Calculated properties

Crystal; System; Theory; Remark; Result
[PtCl(OH)₂(H₂O)]− in water; square-planar coordination, spin singlet; B3LYP-D4/C-PCM with no outer waters; -; "bond length from Pt to Cl 2.358 Å; shortest bond length from Pt to hydroxide 1.992 Å; longest bond length from Pt to hydroxide 2.026 Å; bond length from Pt to water 2.122 Å"
reaction Mo(CH2CHCH2)Cp(CO)2* → Mo(CH2CHCH2)Cp(CO)* + CO* on Mo(321) precovered with 1.8 CH2CHCH2 per nm²; 1.67 nm² surface supercell; harmonic transition-state theory on optB88-vdW//rev-vdW-DF2; "the same calculation in rev-vdW-DF2 missed its lab check on clean surfaces' barriers; the layer rearranges into a higher form than its reference, and a lower one may exist; an adsorbate's ring lies on the surface, and has nearly left its metal; the search may have missed a lower arrangement of the layer; may be too fast, as any rise to the separated fragments isn't counted"; "log10 of the forward rate constant in s⁻¹ (200 °C) 8.9; log10 of the forward rate constant in s⁻¹ (300 °C) 9.7; log10 of the forward rate constant in s⁻¹ (400 °C) 10.2"
gas-phase proton-transfer reaction B(CH₃)₃ + CH₃SH → B(CH₃)₂(SCH₃) + CH₄; -; CCSD(T)//ωB97X-D3(BJ); the same calculation in ωB97M-V missed its lab check on activation energies; activation enthalpy at 298 K (from separated reactants, singlet path) 85.6 kJ/mol
a-InGaZnO (In:Ga:Zn = 1:4:1); "O atom (bonded to 2 Ga and 1 Zn; 3.79 Å from the defect) at an O vacancy (charge +2; the missing O was bonded to 1 In, 1 Ga and 1 Zn; nearest metals Ga at 2.4 Å, Zn at 2.6 Å, In at 2.6 Å, Ga at 2.8 Å and Ga at 2.9 Å)"; r2SCAN; "not checked against measurements; a learned potential made the glass; without the cell's charged background, about 0.2 eV higher per unit of positive charge; with the core hole its sign may differ"; "initial-state O 1s binding-energy shift (relative to its element's mean in the defect-free film) 0.03 eV; initial-state O 1s binding-energy shift (relative to the same atom without the defect) 0.24 eV"